r²SCAN+DMFT at 600 K with a fixed double counting, paramagnetic gives orthorhombic Mn₂Fe₃Ge₃ [Cmcm, no. 63] (double counting: fixed, bands: r2scan, kelvin: 600) a charge gap of the paramagnetic DMFT solution of 0.0 eV, a maximum single-axis long-lived local moment of the paramagnetic phase from DMFT of 2.95 Bohr magnetons and a maximum instantaneous local moment along a single axis (DMFT) of 3.26 Bohr magnetons.
r2SCAN predicts that LiBe4H3(BH4)6 [P42] has a net magnetic moment μ of 0.00 μB/atom.
r²SCAN+rVV10 predicts that the tetragonal Ti₃Mn₂(001) surface [I4/mmm, no. 139] has a surface energy of 1.70 J/m2.
r²SCAN+U gives monoclinic BaNi₂TiO₆ [C2/m, no. 12] a net magnetic moment μ of 0.07 μB/atom.
r2SCAN predicts that monoclinic ScMg₂Si₂ [P2₁/m, no. 11] has a density of 2.51 g/cm^3, an energy relative to competing phases of 82 meV atom⁻¹, a cohesive energy (E_coh) of 3.74 eV atom⁻¹ and a DOS at the Fermi level of 0.24 per eV per atom.
r2SCAN predicts that monoclinic Al₂RuO₅ [P2₁/c, no. 14] has a net magnetic moment μ of 0.00 μB/atom.
r²SCAN+rVV10 predicts that rhombohedral Fe₂HfSe₄ [R3̄m, no. 166] has a net magnetic moment μ of 0.00 μB/atom.
r2SCAN predicts that BaY3InSi2 [Pmc21] (remark: the magnetic order is undecided) has a net magnetic moment μ of 0.08 μB/atom.
HSE06 predicts that tetragonal NaAlGe₂P₄ [I4̄, no. 82] has a ΔEf of -0.19 eV atom⁻¹.
r²SCAN+rVV10 predicts that monoclinic ZnScInSe₄ [P2₁/c, no. 14] has a volume of 25.8 Å^3/atom.
AFQMC on the volume (against r²SCAN) predicts that cubic KTl₂ScF₆ [Fm3̄m, no. 225] has an AFQMC volume correction of 0.1 %.
r2SCAN gives tetragonal AlPSe₄ [I4̄, no. 82] a net magnetic moment μ of 0.00 μB/atom.
r2SCAN gives rhombohedral Sr₇Ru₂O₁₂ [R32, no. 155] a shear modulus G of 52 GPa and an elastic modulus of 134 GPa.
HSE06 fit to orders predicts that rhombohedral Ni₂FeSbO₆ [R3, no. 146] (transition: Curie) has a mean-field TC from exchange constants fitted to HSE06 energies of magnetic configurations of 233 K, a HSE06 Weiss constant from a fit to ordered spin states of -118 K, a width of the magnon spectrum from mapping HSE06 energies of magnetic orders onto a spin model of 59 meV and a spin-wave stiffness D from HSE06 energy mapping of 111 meV Å².
PBEsol gives orthorhombic YFeSi [Pnma, no. 62] a calculated band gap of 0.00 eV.
PBEsol gives trigonal Ti₄MoAl [P3m1, no. 156] a ΔEf of -0.15 eV atom⁻¹.